Calculated properties

With PBEsol, we obtain for PdTeI (space group P42/mmc, no. 131) an E_f of -0.43 eV atom⁻¹.
Calculations on CuSc3Mg3Ge2 (space group P31m, no. 157) with HSE12 yield an electronic DOS in a window of about ±0.4 eV centered on the Fermi energy of 0.257 states/eV per atom.
Calculations on HfFe2Ni3 (space group Imm2) with HSE12s (remark: doubtful: the cell isn't fully relaxed) yield a volume of 14.0 Å³ per atom.
With HSE06, we obtain for a Ni3Pt(10-10) slab (space group R-3m, no. 166) (t_film = 6.0 Å) (remark: doubtful: it includes the strain energy of another functional's geometry) an E_surf of 1.77 J m⁻².